Q: What does r²SCAN+rVV10 give for C17H14Cu2I2NP (P-1)?
A: The main component Vzz of the EFG tensor at N is -6.19 ×10²¹ V/m², the N quadrupolar asymmetry parameter ηQ is 0.12, the magnitude of the N quadrupole coupling constant is 3.06 MHz, the position of the highest-frequency peak in the nitrogen NQR spectrum is 2.39 MHz, the main component Vzz of the EFG tensor at P is -9.71 ×10²¹ V/m² and the P quadrupolar asymmetry parameter ηQ is 0.11.

Task: estimate the r²SCAN+rVV10 result for Rb₄La₃SbS₈ (R-3m, no. 166).
Answer: ΔE_hull 25 meV atom⁻¹, cohesive energy of the solid 4.55 eV/atom, D_calc 3.99 g/cm3 and DFT+SOC formation energy -1.835 eV/atom

Task: estimate the r²SCAN result for Ti₄RhPd (P4/mmm, no. 123).
Answer: E_f -0.6 eV/atom

Q: What does HSE give for KTeO2Br (P21/m)?
A: The computed VBM–CBM gap is 3.5 eV.

Task: estimate the r²SCAN result for Y2Au4InAl3 (P-4m2).
Answer: ⟨q_Bader⟩(Y) 1.79 e, ⟨q_Bader⟩(Au) -2.17 e, ⟨q_Bader⟩(In) 0.28 e and ⟨q_Bader⟩(Al) 1.60 e

Q: What does r²SCAN give for ZrPd₃ (P6₃/mmc, no. 194)?
A: The reflectance at 450 nm is 57 %, the reflectance at 550 nm is 61 %, the reflectance at 633 nm is 51 % and the reflectance at 650 nm is 50 %.

Q: What does r²SCAN give for MgZrCoRh (P4mm)?
A: The main component Vzz of the EFG tensor at Mg is -0.05 ×10²¹ V/m², the Mg quadrupolar asymmetry parameter ηQ is 0.00, the magnitude of the Mg quadrupole coupling constant is 0.232 MHz, the position of the highest-frequency peak in the magnesium NQR spectrum is 0.070 MHz, the main component Vzz of the EFG tensor at Zr is 2.31 ×10²¹ V/m² and the Zr quadrupolar asymmetry parameter ηQ is 0.00.

Q: What does r²SCAN+rVV10 give for YbHAt (P4/nmm, no. 129) (remark: One compound that might be among its lowest competing phases, Yb6At13 (structure by analogy, space group P-1, with 38 atoms in its primitive cell), went uncalculated, so the energy above the hull may be too low)?
A: The ΔE_hull is 0.0 meV atom⁻¹.

Q: What does r²SCAN+rVV10 give for Os-189 Moessbauer spectrometry of OsO₂F₃ (Pc, no. 7)?
A: The mean isomer shift δ (vs. ¹⁸⁹Ir source) is -1.75 mm/s.

Task: estimate the r²SCAN+rVV10 result for C₁₆H₁₈Se₂ (P-1, no. 2).
Answer: E_f 0.0 eV/atom

Q: What does r²SCAN give for La₄Au₂O (Cmce, no. 64)?
A: The average volume per atom is 27 Å³ per atom.

Q: What does r²SCAN give for Ca₃Cu₆Ga₂ (Im-3m, no. 229)?
A: The Fermi-level density of states is 0.57 per eV per atom.

Task: estimate the HSE result for TlFe₂Br₈ (C2/m, no. 12).
Answer: computed VBM–CBM gap 0.9 eV

Task: estimate the HSE result for K₂BaPuO₄ (P2/m, no. 10).
Answer: computed min. direct gap 3.28 eV

Task: estimate the r²SCAN result for MoNiRh2 (Pmmn).
Answer: reflectance at 450 nm 69 %, reflectance at 550 nm 66 %, reflectance at 633 nm 65 % and reflectance at 650 nm 65 %

Q: What does r²SCAN give for Ta₆Fe₅Co (Immm, no. 71)?
A: The electronic density of states N(EF) with SO coupling is 0.58 per eV per atom and the SOC-corrected cohesive energy is 6.15 eV/atom.